{"compound": "AlNiCoSi2", "space_group": "P3m1", "method": "HSE06", "theoretical electronic band gap [eV]": 0.00}
{"compound": "AlCa3Li4PN6", "space_group": "P2/m", "method": "HSE06", "theoretical electronic band gap [eV]": 3.21}